First-principles data

| Crystal | Theory | Calculated Eg [eV] |
|---|---|---|
| beta-B6O | HSE | 2.77 |